gaseous IrF3Cl, name: chlorotrifluoroiridium / ωB97X-D3(BJ) / minimum Ir–F distance between central atom and ligand 1.839 angstrom / maximum Ir–F distance (central atom to ligand) 1.857 angstrom / Ir–Cl distance 2.181 angstrom / smallest angle subtended at iridium by its chlorine and fluorine neighbours 92 ° / widest Cl–Ir–F angle 180 ° / smallest angle subtended at iridium by two bonded fluorine atoms 88 °